Calculated properties

1. Zn5MgS4Se2 (space group P3m1), -2% biaxial strain in the (0001) plane: PBEsol strain energy per atom 7.309 meV/atom, half-trace of the in-plane stress tensor (compression negative) -2.890 GPa
2. Al2Ga2As3Sb (space group Cmm2), +1% uniaxial strain along [010]: r2SCAN strain energy per atom 0.807 meV/atom, uniaxial stress (+ tensile, − compressive) 1.056 GPa
3. AlScN2 (space group P4/mmm), -2.4% biaxial strain in the (001) plane: SCAN strain energy per atom 18.00 meV/atom, half-trace of the in-plane stress tensor (compression negative) -13.24 GPa
4. SnTaV2 (space group Cmcm), -2.25% biaxial strain in the (001) plane, other dimensions held: PET-OMat-S (machine-learned potential) strain energy per atom 19.23 meV/atom, half-trace of the in-plane stress tensor (compression negative) -8.852 GPa
5. Sc2S2Te (space group Immm), +4.5% biaxial strain in the (100) plane, other dimensions held: PBEsol strain energy per atom 37.75 meV/atom, half-trace of the in-plane stress tensor (compression negative) 4.936 GPa
6. SrBa2As2 (space group P-3m1), +0.75% biaxial strain in the (0001) plane: r2SCAN strain energy per atom 0.736 meV/atom, half-trace of the in-plane stress tensor (compression negative) 0.435 GPa
7. rocksalt PbSe, +5.4% shear strain between [001] and [110]: PBEsol strain energy per atom 4.527 meV/atom, shear component of the stress tensor 0.947 GPa
8. Al3BN2P2 (space group P-4m2), +2.4% biaxial strain in the (001) plane: r2SCAN strain energy per atom 10.66 meV/atom, half-trace of the in-plane stress tensor (compression negative) 5.388 GPa
9. Zn3Cd2O5 (space group Cm), -2.4% uniaxial strain along [100]: PBEsol strain energy per atom 2.736 meV/atom, uniaxial stress (+ tensile, − compressive) -2.683 GPa
10. BiSbIn2O6 (space group Pmn21), -1% uniaxial strain along [001]: PBEsol strain energy per atom 0.564 meV/atom, uniaxial stress (+ tensile, − compressive) -1.332 GPa
11. alpha-As2Te3, +1% biaxial strain in the (001) plane: r2SCAN+D4+SOC strain energy per atom 1.030 meV/atom, half-trace of the in-plane stress tensor (compression negative) 0.547 GPa
12. hexagonal ZnTe (space group P63mc), +4.5% uniaxial strain along [0001], other dimensions held: LDA strain energy per atom 16.50 meV/atom, uniaxial stress (+ tensile, − compressive) 4.533 GPa
13. alpha-SrSiO3 (space group C2/c), +1.2% biaxial strain in the (001) plane: rigid-ion Morse (force field) strain energy per atom 0.783 meV/atom, half-trace of the in-plane stress tensor (compression negative) 0.665 GPa
14. CaB2HfO6 (space group R-3c), -3.6% biaxial strain in the (0001) plane, other dimensions held: r2SCAN strain energy per atom 33.85 meV/atom, half-trace of the in-plane stress tensor (compression negative) -14.43 GPa
15. Li2O (space group P42/mnm), -2.4% biaxial strain in the (110) plane: r2SCAN strain energy per atom 7.456 meV/atom, half-trace of the in-plane stress tensor (compression negative) -5.609 GPa
16. ceria (CeO2), -1.5% biaxial strain in the (110) plane: revTPSS strain energy per atom 6.008 meV/atom, half-trace of the in-plane stress tensor (compression negative) -4.526 GPa
17. Sc2MgGeO6 (space group P-3m1), -1.6% biaxial strain in the (0001) plane: LDA+SOC strain energy per atom 3.674 meV/atom, half-trace of the in-plane stress tensor (compression negative) -3.293 GPa
18. In2Ga6Se7S (space group P3m1), +1% biaxial strain in the (0001) plane: rVV10 strain energy per atom 1.436 meV/atom, half-trace of the in-plane stress tensor (compression negative) 0.829 GPa
19. TaAs (space group I41md), +3% shear strain between [001] and [110]: LDA strain energy per atom 4.228 meV/atom, shear component of the stress tensor 2.768 GPa
20. K2YBiS4 (space group P2/m), +2.25% uniaxial strain along [100]: r2SCAN strain energy per atom 3.150 meV/atom, uniaxial stress (+ tensile, − compressive) 1.701 GPa
21. Hg5Se2Te3 (space group R3m), +0.75% uniaxial strain along [1-100]: HSE06 strain energy per atom 0.241 meV/atom, uniaxial stress (+ tensile, − compressive) 0.332 GPa
22. Zn2CdSTe2 (space group I-4m2), -3% uniaxial strain along [001]: vdW-DF-C09 strain energy per atom 2.001 meV/atom, uniaxial stress (+ tensile, − compressive) -0.790 GPa
23. L12 PtFe3 (space group Pm-3m), +3% biaxial strain in the (111) plane, other dimensions held: HSE06 (remark: doubtful: the cells may be in different spin or electronic states, so their differences needn't come from the stated change) strain energy per atom -56.02 meV/atom, half-trace of the in-plane stress tensor (compression negative) 3.434 GPa
24. BiSbSeTe2 (space group P2/m), +1.5% uniaxial strain along [010]: r2SCAN+rVV10 strain energy per atom 1.354 meV/atom, uniaxial stress (+ tensile, − compressive) 0.894 GPa